Computed values

monoclinic HfO₂, La_Hf-W_Hf associate, charge +2, spin 1/2, about C1 symmetry, nucleus: Hf with 7 O at 2.00 to 2.57 Å, 2.19 Å from the atom with the most spin / PBEsol on HSE06 geometries (remark: the isotropic part lacks core polarization) / Hf-177 isotropic HFCC -17.4 MHz / ¹⁷⁷Hf dipolar HFC A_dip (A∥ = A_iso + 2A_dip) 1.12 MHz